Simulation summary

Formula & Space group & Case & Theory & Remark & Result & measured \\
\hline
rock-salt AgCl & Fm-3m & - & LDA & - & mean electronic relative permittivity 5.869; long-wavelength refractive index (mean over directions) 2.423; birefringence (extraordinary less ordinary index) 0.000 & electronic permittivity = 4 (table mostly at 300 K), refractive index = 2.071 (cubic, 293 K) \\
LaLi$_{3}$PSb & P3m1, #156 & - & PBE & doubtful & mean electronic relative permittivity 13.50; long-wavelength refractive index (mean over directions) 3.675 & - \\
BaCd2P2 & P-3m1 & +1% biaxial strain in the (11-20) plane & PBE & doubtful & mean electronic relative permittivity 12.80; long-wavelength refractive index (mean over directions) 3.578 & - \\
AlInO$_{3}$ & P6$_{3}$/mmc, #194 & [0001] axis strained uniaxially by -1% & r²SCAN & - & mean electronic relative permittivity 3.629; long-wavelength refractive index (mean over directions) 1.905; birefringence (extraordinary less ordinary index) -0.066 & - \\
SnO2 & P42/nmc & - & LDA & doubtful & mean electronic relative permittivity 5.348; long-wavelength refractive index (mean over directions) 2.312 & SnO2 (rutile, P42/mnm): electronic permittivity = 4, refractive index = 2 (approximate) \\
ZnCdMgSe$_{3}$ & P3m1, #156 & - & PBEsol & doubtful & mean electronic relative permittivity 6.574; long-wavelength refractive index (mean over directions) 2.564 & - \\
ScAlN2 & P3m1 & - & PBEsol & - & mean electronic relative permittivity 5.944; long-wavelength refractive index (mean over directions) 2.438; birefringence (extraordinary less ordinary index) -0.004 & - \\
rock-salt lead(II) telluride & - & [001] axis strained uniaxially by +2.4% & LDA & doubtful & mean electronic relative permittivity 32.07; long-wavelength refractive index (mean over directions) 5.663 & unstrained PbTe (Fm-3m): electronic permittivity = 32.8 (low temperature), refractive index = 5.63 (high-frequency optical limit) \\